* rhombohedral ordered AlP0.5As0.5 (11-20) (space group R3m), film 6.0 angstroms in thickness: PBE+D3(BJ) electron affinity 5.1 eV
* HgZn3S4 (space group Cm), (010) surface, 3.9 Å film: HSE06@PBE electron affinity 3.4 eV